First-principles data

Formula; Method; Spacing [Å]
Rh(001) bonded to Si3N4(10−10) (α-silicon nitride type); r²SCAN+rVV10; 1.37
Na(110) bonded to rock salt-structured BaO(001); r²SCAN+rVV10; 3.22
Nb(110) bonded to rock salt-structured HfC(110); r²SCAN+rVV10; 1.34
CuAu(101) bonded to rock salt-structured NaCl(001); r²SCAN+rVV10; 2.87
Fe(110) bonded to HfO2(001) (baddeleyite type); r²SCAN+rVV10; 1.47
Ir(001) bonded to HfO2(001) (baddeleyite type); r²SCAN+rVV10; 1.49
Au(111) bonded to HfO2(001) (tetragonal zirconia type); r²SCAN+rVV10; 2.63
CuZn(110) on Si3N4(10−10) (α-silicon nitride structure); r²SCAN+rVV10; 1.72
Pd(111) bonded to Ga2O3(100) (β-gallia type); r²SCAN+rVV10; 2.34
Au(001) bonded to andalusite-structured Al2SiO5(101); r²SCAN+rVV10; 1.53
CuPd(110) on Mo2C(101) (ζ-Fe2N structure); r²SCAN+rVV10; 1.88
Au(001) bonded to K-ended cubic perovskite-structured KMgF3(001); r²SCAN+rVV10; 2.92
Ni(111) on VB(101) (CrB structure); r²SCAN+rVV10; 1.44
Al(111) on NbC(110) (rock salt structure); r²SCAN+rVV10; 1.90
Ir(111) bonded to TaN(001) (rock salt type); r²SCAN+rVV10; 2.20
Co(0001) bonded to TaN(110) (rock salt type); r²SCAN+rVV10; 2.06
Pd(111) bonded to GeO2(110) (rutile type); r²SCAN+rVV10; 1.91
Au(001) bonded to antifluorite-structured Li2O(110); r²SCAN+rVV10; 2.27
Bi(0001) bonded to fluorite-structured CeO2(110); r²SCAN+rVV10; 2.44
Cu(111) on LaScO3(010) (orthorhombic perovskite structure); r²SCAN+rVV10; 1.78
Al(111) on BeAl2O4(100) (olivine structure); r²SCAN+rVV10; 2.02
In(101) bonded to ilmenite-structured MgTiO3(0001); r²SCAN+rVV10; 2.50
Sn(100) bonded to Ca-ended orthorhombic perovskite-structured CaZrO3(010); r²SCAN+rVV10; 2.63
AgMg(110) bonded to ZrO2(101) (tetragonal zirconia type); r²SCAN+rVV10; 1.97